Calculated properties

Formula; Space group; Case; Functional; Mean outward displacement of first-shell atoms from the defect site [angstrom]; Maximum host-atom displacement [angstrom]
Ta3Nb2Au; P4/mmm; neutral Au vacancy, 24-atom cell; r2SCAN; -0.052; 0.102